Computed values

crystal & system & method & remark & result \\
\hline
amorphous HfO2 with 6.7 OH per nm² & reaction [C4H9S]* + GaMe3 → Me* + [C4H9S]GaMe2 (GaMe3 = trimethylgallium) at a full inhibitor layer of butanethiol (bound by BuSH + OH* → C4H9S* + H2O; 3.3 per nm²), less one molecule per cell,, 1.19 nm² cell, gas at 10 Pa & transition-state theory on rev-vdW-DF2//r²SCAN+rVV10 & not checked against measurements; no saddle was found; one patch of a glass that a learned potential made; the products lie above the transition state; with estimated vibrations & log₁₀ of the net reaction rate per surface site (s⁻¹) at 150 °C, side reactions ignored -13.8; log₁₀ of the net reaction rate per surface site (s⁻¹) at 250 °C, side reactions ignored -10.0; log₁₀ of the net reaction rate per surface site (s⁻¹) at 350 °C, side reactions ignored -7.5 \\
amorphous SiO$_{2}$ with 4.1 OH per 100 Å² of surface & reaction O-H* + RuO4 → O-RuO3(OH)* at a full inhibitor layer of (dimethylamino)dimethyl(octyl)silane (bound by SiMe2(nOct)(NMe2) + H* → SiC10H23* + C2H7N; 2.8 per nm²), less one molecule per cell,, 1.45 nm² supercell, gas pressure 10 Pa & transition-state theory on rev-vdW-DF2//r²SCAN+rVV10 & not checked against measurements; an unconfirmed saddle; one patch of a glass that a learned potential made; the reference layer relaxed to a lower form; the slab has a lower form; with estimated vibrations & lg(k/s⁻¹) for the reaction starting from the adsorbed state, 250 °C 0.3 \\
bare ruthenium(0001) & H2O adsorbed on a full inhibitor layer of diethyl sulfide (bound by Et2S → C2H5S* + C2H5*; 2.5 per nm²), supercell area of 1.57 nm² & optB88-vdW//r²SCAN+rVV10 & r2SCAN+rVV10 missed its lab check on layers' densities and losses; the reference surface relaxed to a lower form & adsorption energy for molecular (undissociated) adsorption, negative if favorable -0.34 eV \\
bare TiN(100) & reaction [C3H5O]* + Ru(tmm)(CO)3 → [C3H5O]Ru(tmm)(CO)2* + CO (Ru(tmm)(CO)3 = tricarbonyl(trimethylenemethane)ruthenium) at a full inhibitor layer of acetone (bound by acetone → C3H5O* + ½ H2; 3.4 per nm²), less one molecule per cell,, 1.78 nm² cell, gas at 10 Pa & transition-state theory on r²SCAN+rVV10 & not checked against measurements; with estimated vibrations & log10(k$_{des}$/s⁻¹) of the gaseous product at 250 °C 12.8; log10 of the reaction probability at 250 °C -12.4 \\
bare tungsten(110) & tetrakis(tert-butoxo)hafnium adsorbed on a full inhibitor layer of butanethiol (bound by BuSH → C4H9S* + ½ H2; 6.1 per nm²), less one molecule per cell,, supercell area of 1.48 nm² & optB88-vdW//r²SCAN+rVV10 & not checked against measurements; the reference layer relaxed to a lower form & adsorption energy for molecular (undissociated) adsorption, negative if favorable -1.34 eV \\
bare copper(111) & reaction Ru(tmm)(CO)3 → Ru(tmm)(CO)2* + CO* (Ru(tmm)(CO)3 = tricarbonyl(trimethylenemethane)ruthenium) at a full inhibitor layer of butanoic acid (bound by nPrCOOH → C4H7O2* + ½ H2; 6.1 per nm²), 1.48 nm² supercell, gas pressure 10 Pa & transition-state theory on optB88-vdW//r²SCAN+rVV10 & not checked against measurements; a higher saddle may lie on the way; a surface atom is drawn up, over an unknown barrier; an unconfirmed saddle; the inhibitors move aside, over an unknown barrier; with estimated vibrations & lg(k/s⁻¹) for the reaction starting from the adsorbed state, 250 °C -13.8 \\
Si(110), with one H on each top Si atom & reaction GeCl4 → GeCl3* + Cl* (opening one of the surface's Si-Si bonds), 1.25 nm² cell, gas at 10 Pa & transition-state theory on optB88-vdW//r²SCAN+rVV10 & r2SCAN+rVV10 missed its lab check on sticking probabilities; a lower path may exist; a structure isn't fully relaxed; with estimated vibrations & log₁₀ of the net reaction rate per surface site (s⁻¹) at 150 °C, side reactions ignored -27.8; log₁₀ of the net reaction rate per surface site (s⁻¹) at 250 °C, side reactions ignored -22.5; log₁₀ of the net reaction rate per surface site (s⁻¹) at 350 °C, side reactions ignored -18.8; log₁₀ of the net reaction rate per surface site (s⁻¹) at 450 °C, side reactions ignored -16.3 \\
hydroxylated monoclinic ZrO2(-111), with 4.5 bridging OH per nm², carrying the product of O-H* + Ru(dmpd)2 → O-Ru(dmpd)* + Hdmpd & reaction Ru(dmpd)* + H2 → RuH* + Hdmpd, supercell area of 1.33 nm² & HSE06-D3(BJ)//r²SCAN+rVV10 & not checked against measurements; includes a rearrangement of the surface; the precursor's own reaction is doubtful & barrier height measured from the adsorbed state 0.97 eV \\
(0001) surface of β-Si$_{3}$N$_{4}$ with 6.0 OH and 6.0 NH groups per square nanometre & trimethoxy(propyl)silane adsorbed, 1.50 nm² supercell, gas pressure 10 Pa & transition-state theory on ωB97M-V//r²SCAN+rVV10 & not checked against measurements; the slab has a lower form & log10(θ) at adsorption-desorption equilibrium for the intact molecule, 250 °C, reactions ignored -5.3 \\
(2×1)-reconstructed Si$_{0.5}$Ge$_{0.5}$(100) with each dimer atom capped by one H & reaction Si-H* + MoOCl4 → Si-Cl* + MoHOCl3, supercell area of 1.22 nm² & optB88-vdW//r²SCAN+rVV10 & r2SCAN+rVV10 missed its lab check on barriers; a higher saddle may lie on the way; a lower path may exist; one random arrangement of the alloy & E$_{TS}$ relative to the separated reactants -0.09 eV \\
disordered RuO2 layer on Ru(0001), with 3.8 OH per nm² (a model of ruthenium's native oxide) & reaction Ru(tmm)(CO)3 → Ru(tmm)(CO)2* + CO (Ru(tmm)(CO)3 = tricarbonyl(trimethylenemethane)ruthenium) at a full inhibitor layer of 3-hexyne (bound by hexyne → C6H10*; 0.6 per nm²), 1.57 nm² cell, gas at 10 Pa & transition-state theory on r²SCAN+rVV10 & not checked against measurements; a spectator ligand has slipped on or left its metal; from a constrained structure, not a true saddle; one patch of a glass that a learned potential made; the true top may be higher; with estimated vibrations & log10 of the frequency factor for reaction of the adsorbed molecule in s⁻¹ at 250 °C 12.8; lg(k/s⁻¹) for the reaction starting from the adsorbed state, 250 °C 2.9; log10 of the reaction probability at 250 °C -6.1 \\